With rev-vdW-DF2, we obtain for CdZn5STe2Se3 (Cm) an energy of mixing ΔE_mix (reference states: CdZn5SSe5 and CdZn5STe5, both in space group Cm) of 10.21 meV per atom.
Calculations on CdZn5STe4Se (Cm) with LAK (remark: doubtful: it includes the strain energy of another functional's geometry) yield an energy of mixing ΔE_mix (reference states: CdZn5SSe5 and CdZn5STe5, both in space group Cm) of 14.12 meV per atom.